Ca2MgAg4Al3 in P-4m2; PET-MAD-S 1.6 (machine-learned potential); formation energy: -0.24 eV/atom